DFT results

When FeCoPt2 (No. 123) is calculated with r2SCAN, the largest atomic magnetic moment is 3.37 Bohr magnetons, the μ0M is 1.27 T, the magnitude of the spin polarisation of the Fermi-level density of states is 34 % and the energy by which FM order is favored over the best competing order is 22 meV per magnetic atom.

We ran r2SCAN on Ta2NbRe2 (No. 139) and found that its volume is 16.5 A^3/atom.